bare (0001) face of ruthenium, reaction Si(nPr)(OMe)3 → C6H15O3Si* + H* (by C-H scission; Si(nPr)(OMe)3 = trimethoxy(propyl)silane), 1.01 nm² cell by r²SCAN+rVV10 -> transition-state Bader charge of the reacting Ru atom 0.04 e, transition-state Bader charge of the reacting C atom -0.97 e, transition-state Bader charge of the reacting H atom -0.04 e
disordered RuO2 on Ru(0001) with an OH density of 3.8 nm⁻² (ruthenium native-oxide model), reaction H2 → H* + H*, 1.57 nm² cell by r²SCAN+rVV10 (remark: one patch of a glass that a learned potential made) -> transition-state Bader charge of the reacting Ru atom 1.20 e, transition-state Bader charge of the reacting O atom -0.94 e
bare Mo(110), reaction Ru(dmbd)(CO)3 → Ru(dmbd)(CO)2* + CO* (Ru(dmbd)(CO)3 = tricarbonyl(2,3-dimethylbutadiene)ruthenium), 1.12 nm² cell by r²SCAN+rVV10 -> transition-state Bader charge of the reacting Ru atom 0.57 e, transition-state Bader charge of the reacting C atom 0.20 e
methylated amorphous SiO2 (a model of SiOCH), with 2.8 Si-CH3 and 1.4 OH per nm², carrying the product of C-H* + RuO4 → C-(RuO4·H)*, reaction RuO2(OH)(μ-O)* + H2 → RuHO2(μ-O)* + H2O, 1.45 nm² cell by r²SCAN+rVV10 (remark: one patch of a glass that a learned potential made; the slab may have a lower form) -> transition-state Bader charge of the reacting Ru atom 2.00 e, transition-state Bader charge of the reacting O atom -1.07 e
bare (111) face of copper, reaction RuO4 → RuO3* + O* at a full inhibitor layer of ethanol (bound by EtOH → C2H5O* + ½ H2; 4.7 per nm²), less one molecule per cell,, 1.48 nm² cell by r²SCAN+rVV10 (remark: an unconfirmed saddle; the inhibitors move aside, over an unknown barrier) -> transition-state Bader charge of the reacting Ru atom 1.60 e, transition-state Bader charge of the reacting O atom -1.02 e
a-Ta2O5 with chemisorbed Ru(EtCp) (OH: 4.7 nm⁻², bound through O, formed from Ru(EtCp)2 + O-H* with EtCpH released), reaction Ru(EtCp)* + H2 → RuH* + EtCpH, 1.27 nm² cell by r²SCAN+rVV10 (remark: one patch of a glass that a learned potential made; the saddle covers only part of the step; the slab has a lower form) -> transition-state Bader charge of the reacting Ru atom 0.78 e
Cu2O(100) with 5.6 bridging OH per nm² (a model of copper's native oxide), carrying the product of O-H* + RuO4 → O-RuO3(OH)*, reaction RuO3(OH)* + H2 → RuHO2(OH)2*, 1.43 nm² cell by r²SCAN+rVV10 (remark: the precursor's own reaction is doubtful) -> transition-state Bader charge of the reacting Ru atom 2.00 e, transition-state Bader charge of the reacting O atom -0.98 e
hydroxylated wurtzite ZnO(0001), with 5.6 bridging OH per nm², reaction O-H* + RuO4 → O-RuO3(OH)*, 1.08 nm² cell by r²SCAN+rVV10 (remark: the polar slab has an unscreened field) -> transition-state Bader charge of the reacting Ru atom 2.40 e